{"compound": "rhombohedral CdB2PbO6", "space_group": "No. 148", "system": "(10-10) plane strained biaxially by +1.2%", "method": "M06-SX", "calculated band-gap energy [eV]": 3.25}
{"compound": "CaMgGa3", "space_group": "I-4m2", "method": "r2SCAN meta-GGA", "average DOS within approximately ±0.2 eV of the Fermi level [states/eV per atom]": 0.217, "direction-averaged Drude plasma frequency [eV]": 4.735, "Drude ħω_p (ab-plane component) [eV]": 5.201, "bare c-axis plasma frequency ω_p,c [eV]": 3.627, "orientation-averaged ρλ product [10⁻¹⁶ Ω m²]": 20.54, "product of resistivity and electron mean free path in the ab plane [10⁻¹⁶ Ω m²]": 17.30}